HfNbSn [I4/mmm, No. 139] by r2SCAN => cell volume per atom 21 Å3/atom